{"formula": "Ru alloyed with S (T = 650 K)", "xc": "r2SCAN", "grain boundary segregation free energy [eV]": -1.579, "ΔE_seg (deepest site) [eV]": -1.992, "solute misfit volume [Å3]": 1.286}